## the gas-phase reaction Al(N(CH3)2)Br2 → AlBr2 + N(CH3)2
a collision-limit estimate on ωB97M(2)//PBE0-D3(BJ) with Lindemann falloff results
remark: not checked against measurements
upper bound on the rate constant as log10(k/s⁻¹), 300 °C, 100 Pa N2: -15.7

## Hf-doped wurtzite ZnO with Hf on 4.17% of cation sites and charge-compensating vacancies on 4.17% of cation sites, zero pressure, one Zn44Hf2O48 SQS
GGA-PBEsol results
remark: not checked against measurements; the gap is narrow, which makes responses unsure
piezoelectric coupling coefficient kt^2: 5.0 %

## amorphous InGaZnO_x (In/Ga/Zn molar ratio 3/1/2), O atom (bonded to 3 Ga; 2.92 Å from the defect) at an O vacancy holding two H (charge +2; as one H on metal and a hydroxyl; the missing O was bonded to 2 In and 1 Ga; nearest metals Ga at 1.8 Å, In at 2.2 Å, In at 2.4 Å, Ga at 3.4 Å and Zn at 3.5 Å)
r²SCAN results
remark: such values missed their lab check; a learned potential made the glass
¹⁷O quadrupolar coupling constant C_Q: 6.14 MHz
quadrupole asymmetry parameter η: 0.28

## wurtzite AlN, 180° domain wall, (10-10) wall plane, zigzag IDB*, +4% biaxial strain in the c-plane
r2SCAN+rVV10 results
remark: not checked against measurements
domain wall formation energy per unit area: 208.1 mJ/m²
DW migration barrier (whole wall, one step): 342.2 mJ/m²
threshold field for barrier-free displacement of the whole domain wall at 0 K: 20 MV/cm
polarization change from one side of the DW to the other: 232.2 μC/cm²